Calculated properties

[PBEsol+DMFT at 600 K with a fixed double counting, paramagnetic] Ni4Pd3Cu [R-3m], double counting: fixed, bands: pbesol, kelvin: 600: paramagnet's gap by DMFT = 0.0 eV, mass enhancement by DMFT = 2.54, electronic heat capacity coefficient γ by DMFT, per formula unit = 142.3 mJ/(mol K²), paramagnet's largest lasting local moment along one axis by DMFT = 0.54 μB, largest instantaneous local moment along one axis by DMFT = 1.05 μB
[DFT (r2SCAN)] ScFe3Rh4 [Im-3m]: volume = 14.1 Å³/atom
[DFT (r2SCAN)] LuFe4Si2 [Pnnm] (remark: the magnetic order is undecided): largest atomic moment = 2.48 μB, magnetisation = 0.00 T, size of the spin polarisation at Fermi level = 0.00 %, lead of parallel spins over the best other order = -2 meV per magnetic atom
[DFT (r2SCAN)] Nb2InSn [Pmm2]: density = 8.49 g/cm³, energy above competing phases = 131 meV/atom, cohesive energy = 4.68 eV/atom, states at Fermi level = 0.58 per eV per atom
[DFT (r2SCAN)] intermetallic NaPd2 [Fd-3m]: volume = 17.7 Å³/atom
[DD-r2SCANH with spin-orbit coupling] calcium tin sulfide (Ca2SnS4) [I-4]: excess of the least direct gap over the band gap by DD-r2SCANH = 0.08 eV
[DFT (r2SCAN)] scandium hafnium silicide (ScHfSi) [Pmc2_1] (remark: the magnetic order is undecided): magnetic moment = 0.03 μB/atom
[PBEsol+DMFT at 600 K with a fixed double counting, paramagnetic] hafnium vanadium manganese carbide (HfVMnC) [I4mm], double counting: fixed, bands: pbesol, kelvin: 600: paramagnet's gap by DMFT = 0.0 eV, mass enhancement by DMFT = 1.30, electronic heat capacity coefficient γ by DMFT, per formula unit = 3.1 mJ/(mol K²), paramagnet's largest lasting local moment along one axis by DMFT = 0.18 μB, largest instantaneous local moment along one axis by DMFT = 1.99 μB